DFT results

Calculations on SrPtAu4 [No. 187] with PBEsol yield a density of 14.70 g/cm³, a mean distance to the nearest neighbour of 2.837 Å, a lattice constant a of 5.575 Å, a lattice constant c of 4.495 Å and a mean distance from the Au site to its first shell of neighbours of 2.774 Å.

Experimentally, Ar (Fm-3m) has a density of 1.77 g/cm³ (fcc) and a = 5.311 Å (fcc, 40 K). Calculations on fcc Ar [No. 225] with HSE06+D3 (remark: doubtful: two programs disagree under rVV10) yield a density of 1.520 g/cm³, a mean distance to the nearest neighbour of 3.952 Å, a lattice constant a of 5.589 Å and a mean distance from the Ar site to its 12 nearest neighbours of 3.952 Å.

With r²SCAN, we obtain for Sc6ZnHgN2 [No. 155] a density of 5.449 g/cm³, a mean distance to the nearest neighbour of 2.355 Å, a lattice constant a of 6.239 Å, a lattice constant c of 15.29 Å and a mean distance from the Hg site to its 3 nearest neighbours of 2.925 Å.

Calculations on Si2Te5 [No. 12] with r²SCAN yield a density of 4.971 g/cm³, a mean distance to the nearest neighbour of 2.639 Å, a lattice constant a of 13.24 Å, a lattice constant b of 4.762 Å, a lattice constant c of 8.898 Å and a β of the conventional cell of 124.2 °.

Calculations on NiAgRh5 [R3m] with r²SCAN yield a density of 11.69 g/cm³, a mean distance to the nearest neighbour of 2.637 Å, a lattice constant a of 2.694 Å, a lattice constant c of 46.15 Å and a mean distance from the Rh site to its 12 nearest neighbours of 2.691 Å.

With r²SCAN, we obtain for Hf2NbSn [No. 63] a density of 11.50 g/cm³, a mean distance to the nearest neighbour of 2.921 Å, a lattice constant a of 6.525 Å, a lattice constant b of 10.13 Å, a lattice constant c of 4.964 Å and a mean distance from the Sn site to its 12 nearest neighbours of 3.097 Å.

Calculations on Hf3N2 [No. 167] with r²SCAN yield a density of 13.63 g/cm³, a mean distance to the nearest neighbour of 2.230 Å, a lattice constant a of 5.556 Å, a lattice constant c of 15.41 Å and a mean distance from the Hf site to its 4 nearest neighbours of 2.247 Å.

Calculations on ScMnPd4 [No. 216] with r²SCAN yield a density of 8.681 g/cm³, a mean distance to the nearest neighbour of 2.755 Å, a lattice constant a of 7.381 Å and a mean distance from the Pd site to its 6 nearest neighbours of 2.610 Å.

Calculations on ReMoP2 [No. 194] with r²SCAN yield a density of 10.03 g/cm³, a mean distance to the nearest neighbour of 2.436 Å, a lattice constant a of 3.258 Å, a lattice constant c of 12.40 Å and a mean distance from the Re site to its 6 nearest neighbours of 2.436 Å.

Calculations on MnFe2Co4Pt2 [No. 156] with PBEsol yield a density of 12.12 g/cm³, a mean distance to the nearest neighbour of 2.469 Å, a lattice constant a of 2.617 Å, a lattice constant c of 18.30 Å and a mean distance from the Pt site to its 12 nearest neighbours of 2.638 Å.

Calculations on Co3AgNi4 [No. 123] with r²SCAN yield a density of 9.389 g/cm³, a mean distance to the nearest neighbour of 2.459 Å, a lattice constant a of 2.526 Å, a lattice constant c of 14.39 Å and a mean distance from the Ag site to its 12 nearest neighbours of 2.678 Å.

Calculations on Ti2NbCu6 [P6/mmm] with r²SCAN yield a density of 7.970 g/cm³, a mean distance to the nearest neighbour of 2.461 Å, a lattice constant a of 7.340 Å, a lattice constant c of 2.545 Å and a mean distance from the Nb site to its 14 nearest neighbours of 2.738 Å.

Calculations on Ga4BAs2Sb3 [Imm2] with r²SCAN yield a density of 5.572 g/cm³, a mean distance to the nearest neighbour of 2.383 Å, a lattice constant a of 4.078 Å, a lattice constant b of 20.37 Å, a lattice constant c of 5.774 Å and a mean distance from the B site to its 4 nearest neighbours of 2.257 Å.

With r²SCAN, we obtain for Hf4Se [No. 221] a density of 11.22 g/cm³, a mean distance to the nearest neighbour of 2.651 Å, a lattice constant a of 4.896 Å and a mean distance from the Se site to its 6 nearest neighbours of 2.448 Å.

Calculations on MgSnCSe [No. 25] with r²SCAN yield a density of 4.677 g/cm³ and a mean distance to the nearest neighbour of 2.272 Å.

With r²SCAN, we obtain for YGa3 [No. 221] (-2% biaxial strain in the (001) plane) a density of 6.674 g/cm³, a mean distance to the nearest neighbour of 2.942 Å, a shortest distance from Ga to its first shell of neighbours of 2.942 Å, a longest distance from Ga to its first shell of neighbours of 2.986 Å and a strain normal to the (001) plane of 0.954 %.